{"formula": "Y2MnBBi", "sg": "P-1", "xc": "r2SCAN+rVV10", "enthalpy of formation [eV atom⁻¹]": -0.48}
{"formula": "FePtCr2RhTe4", "sg": "P3m1, No. 156", "xc": "DFT-r2SCAN", "calculated density [g/cm^3]": 7.27, "E_coh [eV atom⁻¹]": 3.74, "DOS(EF) [per eV per atom]": 0.146}
{"formula": "K3MoO5", "sg": "I4/m, No. 87", "xc": "GW (G0W0 from r2SCAN)", "calculated band gap [eV]": 5.24}
{"formula": "Mn3TiN3", "sg": "P4/nmm", "xc": "DFT-r2SCAN", "volume [Å³/atom]": 10.3}
{"formula": "RhIn2", "sg": "Fm-3m, No. 225", "xc": "the RPA on formation and cohesion (on r2SCAN's orbitals)", "cohesive energy E_coh from ACFDT-RPA [eV atom⁻¹]": 3.87}
{"formula": "Al2V2O7", "sg": "C2/c", "xc": "DFT-HSE06", "remark": "the magnetic order is undecided", "maximum magnetic moment on an individual atom [μ_B]": 0.73, "magnetization [T]": 0.19, "energy of the lowest non-ferromagnetic order relative to the ferromagnetic state [meV per magnetic atom]": -1}
{"formula": "GeIrF8", "sg": "Pca21", "xc": "r2SCAN+rVV10", "enthalpy of formation [eV atom⁻¹]": -2.08}
{"formula": "cristobalite-type boron arsenate", "sg": "I-4, No. 82", "xc": "diffusion Monte Carlo on cohesion (with LDA's fixed nodes, against r2SCAN)", "change in cohesive energy on going from DFT to diffusion QMC [eV atom⁻¹]": 0.04}